When Br3 Cl2 In4 Tl1 [C2/m] is calculated with DFT-r2SCAN, the relative permittivity ε_r (electronic contribution, averaged over directions) is 5.347 and the mean long-wavelength refractive index is 2.312.

When Co2 La1 Si2 Zr1 [P-3m1] (-3% biaxial strain in the (0001) plane, other dimensions held) is calculated with DFT-r2SCAN, the average nearest-neighbor distance is 2.515 Å and the d_max from Zr to its first coordination shell is 2.764 Å.